Within r2SCAN on HSE06 geometries, interstitial N in 3C-SiC in F-43m (3C polytype, charge 0, spin 1/2, about C2v symmetry, nucleus: Si with 4 C at 1.85 to 1.89 Å, 4.41 Å from the atom with the most spin, mean of 4 alike) is found to have a Voronoi atomic spin population ρ of 0.006 electrons.
Within PBEsol on HSE06 geometries, a Hf vacancy (VHf) in m-HfO2 (charge +1, spin 1/2, about C1 symmetry, nucleus: Hf with 7 O at 2.01 to 2.36 Å, 2.1 Å from the atom with the most spin) (remark: a lower, rearranged state exists; the state is in doubt) is found to have a Voronoi atomic spin population ρ of -0.009 electrons.
Interstitial Ru (Ru_i) in Si (charge -1, spin 1/2, about D2d symmetry, nucleus: Si with 4 Si at 2.35 to 2.38 Å and 1 Ru at 2.68 Å, 2.68 Å from the atom with the most spin, mean of 2 alike) was studied in PBEsol on HSE06 geometries, where its Voronoi atomic spin population ρ equals 0.004 electrons.
The F–Ge complex (FO–GeSi) in quartz (SiO2) in P3221 (charge 0, spin 1/2, about C1 symmetry, nucleus: Si with 4 O at 1.61 to 1.62 Å, 2.98 Å from the atom with the most spin) was studied in r2SCAN on HSE06 geometries, where its Voronoi atomic spin population ρ equals 0.002 electrons.